First-principles data

At the HSE06 level, cadmium at the palladium position (Cd(Pd)) in orthorhombic palladium monosilicide (sublattice concentration 1/16) shows a density of states within about 0.4 eV of the Fermi level of 0.250 states/eV per atom. According to r2SCAN+rVV10, the neutral calcium vacancy (V(Ca)) in Ni3CaO4 (space group Pm-3n) (calculated in a cell of 32 atoms) has a density of states within about 0.4 eV of the Fermi level of 0.265 states/eV per atom, a spin polarisation near the Fermi level of -21.01 %, a net spin moment of the cell of 3.021 μB and a largest spin moment on one atom of 0.298 μB. According to r²SCAN, Al4CuNi3 (space group Pmmm) has a density of states within about 0.4 eV of the Fermi level of 0.328 states/eV per atom. At the PBEsol level, copper at the platinum position (Cu(Pt)) (4-fold site) in Al4AuPt3Y2 (space group P-4m2) (sublattice concentration 1/12) shows a density of states within about 0.4 eV of the Fermi level of 0.581 states/eV per atom. According to r2SCAN+SOC, gallium at the silicon position (Ga(Si)) (6-fold site) in MoTi2C2Si (space group P3m1) (sublattice concentration 1/8) has a density of states within about 0.4 eV of the Fermi level of 0.380 states/eV per atom. According to TM, a neutral O interstitial in YCuAl2 (space group C2/m) (36-atom cell) has a density of states within about 0.4 eV of the Fermi level of 0.476 states/eV per atom. According to BEEF-vdW, iron at the iridium position (Fe(Ir)) in AlCoIrTi (space group F-43m) (sublattice concentration 1/8) has a density of states within about 0.4 eV of the Fermi level of 0.424 states/eV per atom, a net spin moment of the cell of 7.001 μB and a largest spin moment on one atom of 0.906 μB. At the MS-B86bl level, Ga3ZnIr4Ca2 (space group P-4m2) shows a density of states within about 0.4 eV of the Fermi level of 0.406 states/eV per atom. At the PBEsol level, lead at the gallium position (Pb(Ga)) in Ga4Y3La (space group P4/mmm) (sublattice concentration 1/16) shows a density of states within about 0.4 eV of the Fermi level of 0.514 states/eV per atom. According to r²SCAN, a neutral gallium-on-indium antisite (Ga(In)) (site 2 of 2) in GaInSb2 (space group R3m) (calculated in a cell of 32 atoms) has a density of states within about 0.4 eV of the Fermi level of 0.051 states/eV per atom. At the PBEsol level, the neutral nitrogen vacancy (V(N)) in Zr2MgN (space group R3m) (calculated in a cell of 28 atoms) shows a density of states within about 0.4 eV of the Fermi level of 0.714 states/eV per atom. At the PBEsol level, nitrogen at the carbon position (N(C)) in Mo5Ge3C (space group P63/mcm) (sublattice concentration 1/4) shows a density of states within about 0.4 eV of the Fermi level of 0.719 states/eV per atom.